Computed values

| Compound | Space group | Method | Result |
|---|---|---|---|
| CaNb2F11 | Ibam | HSE06 | calculated band gap 0.00 eV |
| Ta2NbW | Fm-3m | r2SCAN | Ta-5d N(E_F) per eV per Ta atom 0.77; Nb-4d N(E_F) per eV per Nb atom 1.14; W-5d N(E_F) per eV per W atom 0.79 |
| HfNiCuAl | P-6m2 | r2SCAN | N(E_F) including spin-orbit coupling 0.59 per eV per atom; SOC-corrected cohesive energy 5.03 eV atom⁻¹ |
| Sc2CuAg | P4/mmm | r2SCAN | occupation n_3d per Sc atom 1.9; Sc 3d-band center vs. E_F (occupied states) -1.76 eV; occupation n_3d per Cu atom 9.7; Cu 3d-band center vs. E_F (occupied states) -3.14 eV; occupation n_4d per Ag atom 9.7; Ag 4d-band center vs. E_F (occupied states) -5.60 eV |